* TiMnFeAl in F-43m: DFT (PBEsol) lattice constant a 5.816 Å, density 6.269 g/cm³, mean distance to the nearest neighbour 2.518 Å, shortest distance between two atoms 2.518 Å
* 3R-TaSe2, bismuth dopant on a tantalum site, Bi doping level: 25%: r2SCAN+D3(BJ) lattice constant a 3.605 Å, lattice constant c 19.31 Å, mean distance from the doped site to its 6 nearest neighbours 2.854 Å, change in volume per atom 9.380 %
* alpha-Mg2C3, lead dopant on a magnesium site, 1/16 substitution: DFT (r2SCAN) lattice constant a 5.304 Å, lattice constant b 6.447 Å, lattice constant c 3.796 Å, mean distance from the doped site to its 5 nearest neighbours 2.594 Å, change in volume per atom 3.629 %
* MgMoRh2 in P4/mmm: DFT (r2SCAN) lattice constant a 2.861 Å, lattice constant c 7.165 Å